We ran HSE06 on Ba3Ga2Si4 [C2/m, #12] and found that its calculated band gap is 0.0 eV.
We ran r²SCAN on Na2MoF6 [P-31m, #162] and found that its length of lattice vector a is 5.406 angstrom and its c lattice constant is 4.768 angstrom.
We ran BEEF-vdW on the (100) surface of MgCd4Se5 [I-4] (19.1 Å film) and found that its IP is 5.8 eV.
We ran rMS-RPBEl on a (11-20) slab of BaSrPtZn [R3m, #160] (8.9 Å thick) and found that its electronic density of states near the Fermi level (within about 0.2 eV) is 0.512 states/eV per atom.
We ran r²SCAN+SOC on neutral Sb_P in ordered InP0.25As0.5Sb0.25 [P-42m, #111] (pure-element reservoirs, 32-atom supercell) (remark: doubtful: it includes the strain energy of another functional's geometry) and found that its E_f is 0.2 eV.
We ran HSEsol on the (100) surface of Ca2PdH4 [I4/mmm] (7.0 Å film) and found that its calculated lowest direct bandgap is 0.293 eV.
When Ir4PtAl5 [P4/mmm, #123] is calculated with r²SCAN, the length of lattice vector a is 2.937 angstrom, the c lattice constant is 15.83 angstrom, the mass per unit volume is 13.37 g/cm^3, the mean nearest-neighbour distance is 2.599 angstrom and the minimum interatomic distance is 2.580 angstrom.
When a 2D sheet of ordered Sb2S1.5Te1.5 [P2/m, #10] (3L) is calculated with r²SCAN+D3(BJ), the IP is 4.9 eV.